First-principles data

CCSD(T)//ωB97X-D3(BJ) gives the HfCl3(CO)⁻ + Cl dissociation channel of electron attachment to an isolated HfCl4(CO) molecule (remark: not checked against measurements) a thermochemical reaction threshold ΔE(0 K) of 2.62 eV.
CCSD(T)//ωB97X-D3(BJ) predicts that the gas-phase dissociative electron attachment e⁻ + BMe2(OCH2CF3) → BMe(OCH2CF3)⁻ + CH3 (remark: not checked against measurements) has a thermochemical reaction threshold ΔE(0 K) of 3.79 eV.
r²SCAN-D4//ωB97X-D3(BJ) gives the gas-phase ion-pair formation e⁻ + SbH2(NHtBu) → SbH(NHtBu)⁺ + H⁻ + e⁻ (remark: not checked against measurements) a thermochemical reaction threshold ΔE(0 K) of 8.59 eV.
B2GP-PLYP-D3(BJ)//ωB97X-D3(BJ) gives the gas-phase dissociative electron attachment e⁻ + Mn(OH)(Me-amd) → Mn(Me-amd) + OH⁻ (Me-amd: N,N'-dimethylacetamidinato) (remark: not checked against measurements) a thermochemical reaction threshold ΔE(0 K) of 2.68 eV.
CCSD(T)//ωB97X-D3(BJ) gives the gas-phase dissociative ionization e⁻ + CuCp(OH) → CuCp + OH⁺ + 2 e⁻ (remark: not checked against measurements) a thermochemical reaction threshold ΔE(0 K) of 15.79 eV.
B2GP-PLYP-D3(BJ)//ωB97X-D3(BJ) predicts that the gas-phase ion-pair formation e⁻ + TiF(NMe2) → TiF⁻ + NMe2⁺ (rearranged) + e⁻ (remark: not checked against measurements) has a thermochemical reaction threshold ΔE(0 K) of 8.42 eV.
PBE0-D3(BJ)//ωB97X-D3(BJ) gives the gas-phase DEA channel HfCl3(NH3) + e⁻ → HfCl2(NH3)⁻ (as loosely bound fragments) + Cl (remark: not checked against measurements) a thermochemical reaction threshold ΔE(0 K) of 4.76 eV.
B2GP-PLYP-D3(BJ)//ωB97X-D3(BJ) gives the gas-phase ion-pair formation e⁻ + NbCl4(OSiMe3) → NbCl3(OSiMe3)⁺ + Cl⁻ + e⁻ (remark: not checked against measurements) a thermochemical reaction threshold ΔE(0 K) of 6.43 eV.
ωB97M-V//ωB97X-D3(BJ) predicts that the gas-phase dissociative ionization e⁻ + Hf(NMe2)3(O2CH) → Hf(NMe2)3 + O2CH⁺ (rearranged) + 2 e⁻ (remark: not checked against measurements) has a thermochemical reaction threshold ΔE(0 K) of 13.50 eV.
r²SCAN-D4//ωB97X-D3(BJ) gives the gas-phase dissociative ionization e⁻ + GeCl3(hfac) → GeCl3⁺ + hfac + 2 e⁻ (hfac: hexafluoroacetylacetonato) (remark: not checked against measurements) a thermochemical reaction threshold ΔE(0 K) of 11.32 eV.
CCSD(T)//ωB97X-D3(BJ) gives the gas-phase dissociative electron attachment e⁻ + GeMe3(NHMe) → GeMe3⁻ + NHMe (remark: not checked against measurements) a thermochemical reaction threshold ΔE(0 K) of 2.32 eV.
CCSD(T)//ωB97X-D3(BJ) gives the gas-phase dissociative ionization e⁻ + InCpMe2 → InCpMe⁺ + CH3 + 2 e⁻ (remark: not checked against measurements) a thermochemical reaction threshold ΔE(0 K) of 8.34 eV.
CCSD(T)//ωB97X-D3(BJ) predicts that the gas-phase ion-pair formation e⁻ + GeMe3(OMe) → GeMe3⁺ + OCH3⁻ + e⁻ (remark: not checked against measurements) has a thermochemical reaction threshold ΔE(0 K) of 8.92 eV.
PBE0-D3(BJ)//ωB97X-D3(BJ) predicts that the gas-phase dissociative ionization e⁻ + RhCp(CO)(thf) → Rh(CO)(thf)⁺ + Cp + 2 e⁻ (thf: tetrahydrofuran) (remark: not checked against measurements; a ground state's spin is unsure) has a thermochemical reaction threshold ΔE(0 K) of 9.43 eV.
r²SCAN-D4//ωB97X-D3(BJ) predicts that the gas-phase dissociative electron attachment e⁻ + RuH(hfac)(CO)2 → Ru(hfac)(CO)2⁻ + H (hfac: hexafluoroacetylacetonato) (remark: not checked against measurements) has a thermochemical reaction threshold ΔE(0 K) of 0.13 eV.
PBE0-D3(BJ)//ωB97X-D3(BJ) predicts that the gas-phase dissociative electron attachment e⁻ + CrCp(NH2) → Cr(NH2)⁻ + Cp (remark: not checked against measurements) has a thermochemical reaction threshold ΔE(0 K) of 2.95 eV.
CCSD(T)//ωB97X-D3(BJ) predicts that the gas-phase dissociative ionization e⁻ + CuH(vtms) → Cu(vtms)⁺ (rearranged) + H + 2 e⁻ (vtms: vinyltrimethylsilane) (remark: not checked against measurements) has a thermochemical reaction threshold ΔE(0 K) of 8.97 eV.
CCSD(T)//ωB97X-D3(BJ) gives the gas-phase dissociative electron attachment e⁻ + SiMe2(OEt)2 → SiMe(OEt)2⁻ + CH3 (remark: not checked against measurements) a thermochemical reaction threshold ΔE(0 K) of 2.86 eV.
ωB97M-V//ωB97X-D3(BJ) gives the gas-phase dissociative electron attachment e⁻ + ScCl2(NMe2) → ScCl2⁻ + NMe2 (remark: not checked against measurements) a thermochemical reaction threshold ΔE(0 K) of 2.25 eV.
PBE0-D3(BJ)//ωB97X-D3(BJ) gives the gas-phase ion-pair formation e⁻ + MgCp(NHtBu) → MgCp⁻ + NHtBu⁺ (rearranged) + e⁻ (remark: not checked against measurements) a thermochemical reaction threshold ΔE(0 K) of 7.15 eV.
ωB97M-V//ωB97X-D3(BJ) predicts that the gas-phase dissociative electron attachment e⁻ + PtHMe(cod) → PtHMe⁻ + cod (cod: 1,5-cyclooctadiene) (remark: not checked against measurements) has a thermochemical reaction threshold ΔE(0 K) of 1.66 eV.
r²SCAN-D4//ωB97X-D3(BJ) predicts that dissociative electron capture by gaseous Cr(C6H6)(CO)3 to form the Cr(C6H6)(CO)2⁻ anion and neutral CO (remark: not checked against measurements; the double hybrid and the other functionals disagree) has a thermochemical reaction threshold ΔE(0 K) of 0.99 eV.
PBE0-D3(BJ)//ωB97X-D3(BJ) gives the gas-phase dissociative electron attachment e⁻ + SeH(NHtBu) → SeH⁻ + NHtBu (remark: not checked against measurements) a thermochemical reaction threshold ΔE(0 K) of 0.11 eV.
ωB97M-V//ωB97X-D3(BJ) predicts that the gas-phase dissociative electron attachment e⁻ + TeMePh → TePh + CH3⁻ (remark: not checked against measurements) has a thermochemical reaction threshold ΔE(0 K) of 2.07 eV.
r²SCAN-D4//ωB97X-D3(BJ) predicts that the electron-induced heterolysis Fe(OAc)3 → Fe(OAc)2⁺ + OAc⁻ in the gas phase (remark: not checked against measurements) has a thermochemical reaction threshold ΔE(0 K) of 7.78 eV.
ωB97M-V//ωB97X-D3(BJ) predicts that the gas-phase ion-pair formation e⁻ + CoF(iPr-amd) → CoF⁻ + iPr-amd⁺ (rearranged) + e⁻ (iPr-amd: N,N'-diisopropylacetamidinato) (remark: not checked against measurements) has a thermochemical reaction threshold ΔE(0 K) of 8.13 eV.
PBE0-D3(BJ)//ωB97X-D3(BJ) predicts that the gas-phase dissociative ionization e⁻ + CoCp(thf) → Co(thf) + Cp⁺ + 2 e⁻ (thf: tetrahydrofuran) (remark: not checked against measurements) has a thermochemical reaction threshold ΔE(0 K) of 11.53 eV.
B2GP-PLYP-D3(BJ)//ωB97X-D3(BJ) predicts that the gas-phase ion-pair formation e⁻ + NbF4(OtBu) → NbF4⁻ + OtBu⁺ (rearranged) + e⁻ (remark: not checked against measurements) has a thermochemical reaction threshold ΔE(0 K) of 8.53 eV.
B2GP-PLYP-D3(BJ)//ωB97X-D3(BJ) gives the gas-phase ion-pair formation e⁻ + SeH(NHtBu) → Se(NHtBu)⁺ + H⁻ + e⁻ (remark: not checked against measurements) a thermochemical reaction threshold ΔE(0 K) of 9.77 eV.
PBE0-D3(BJ)//ωB97X-D3(BJ) predicts that the gas-phase dissociative electron attachment e⁻ + MgCp(NHtBu) → MgCp⁻ + NHtBu (remark: not checked against measurements) has a thermochemical reaction threshold ΔE(0 K) of 2.21 eV.
PBE0-D3(BJ)//ωB97X-D3(BJ) predicts that the gas-phase ion-pair formation e⁻ + Se(OH)(OtBu) → Se(OtBu)⁺ + OH⁻ + e⁻ (remark: not checked against measurements) has a thermochemical reaction threshold ΔE(0 K) of 9.35 eV.
r²SCAN-D4//ωB97X-D3(BJ) predicts that the gas-phase dissociative ionization e⁻ + Sn(MeCp)2 → Sn(MeCp) + MeCp⁺ + 2 e⁻ (remark: not checked against measurements; a ground state's spin is unsure) has a thermochemical reaction threshold ΔE(0 K) of 10.35 eV.